Calculated properties

Heusler ScAu2Al, point defect Vac_{Al}^{×}, supercell size: 32 atoms, reference: pure elements
functional: PET-MAD-S 1.6 (machine-learned potential)
formation energy: 1.56 eV

La3Ag3In in P-1, point defect Au_{Ag} (next to 1 Ag, 1 In and 7 La), site fraction 1/12
functional: DFT-HSE06
density of states N(E) averaged over approximately E_F ± 0.4 eV: 0.817 states/eV per atom

PtAg5, (10-10) surface slab, ~13 Å slab cut parallel to {11-20} of the hexagonal parent structure, with Cu occupying the outermost Ag sites
functional: DFT-HSE06
density of states N(E) averaged over approximately E_F ± 0.2 eV: 0.237 states/eV per atom

CuSn2As3 in Cc
functional: DFT-r2SCAN
formation energy from the elements: -0.11 eV per atom

Ga2InB3AsSb5 in Pmm2
functional: PET-OMAD-S (machine-learned potential)
Voigt–Reuss–Hill shear modulus: 35.14 GPa
E_VRH: 90.13 GPa
highest Γ-point phonon frequency of the simulation cell: 518.9 1/cm
Ga2B4AsSb5–Ga2In4AsSb5 mixing energy (Pmm2 endmembers as reference): 95.51 meV per atom
Poisson's ratio from the Hill-averaged bulk and shear moduli: 0.282
hardness (Vickers, empirical estimate): 5.306 GPa

InGa3N4 in Pmm2, point defect Vac_{N}^{×} (next to 2 Ga and 2 In), 32 atoms/cell
functional: DFT-r2SCAN
remark: doubtful
M_tot per cell: 0.112 Bohr magnetons
largest single-site spin moment (m_max): 0.008 Bohr magnetons

LaCo12B6 in R-3m, neutral H interstitial, 38-atom cell
functional: DFT-PBEsol
density of states N(E) averaged over approximately E_F ± 0.4 eV: 0.832 states/eV per atom
spin polarization P close to the Fermi level: -19.48 %
M_tot per cell: 12.2 Bohr magnetons
largest single-site spin moment (m_max): 0.865 Bohr magnetons

Ca3Cu8Ga3 in P-1, neutral Ga-on-Cu antisite (next to 3 Ca, 3 Cu and 4 Ga), 28-atom cell, from the pure elements
functional: PET-OMat-S (machine-learned potential)
formation energy: -0.13 eV